Calculated properties

WPt₁₂ (001) (Im3̄, cubic), slab thickness = 11.1 Å
functional: DFT-PBEsol
E_vac − EF: 5.6 eV

Be₂ZnSe₃ (Cc, monoclinic)
functional: WC
theoretical largest energy gap near the Fermi level: 2.553 eV
theoretical gap between the highest occupied and lowest unoccupied levels: 2.553 eV

Y₉In₃N₂ (P3̄m1, trigonal), indium-site iron (site 2 of 2), sublattice concentration 1/6
functional: DFT-HSE06
N(E) within ~0.4 eV of EF: 0.517 states/eV per atom
spin polarization near the Fermi level: -16.76 %
total magnetization of the cell: 0.520 Bohr magnetons
max. atomic spin moment ms: 3.404 Bohr magnetons

IrCo2Ni (P-6m2), (11-20) surface, 3.9 Å film
functional: DFT-HSE06
theoretical energy gap: 0.0 eV